Calculated properties

Q: What does SOGGA give for MgBa₂SeO₆ (#225)?
A: The extraordinary minus ordinary refractive index is 0.000.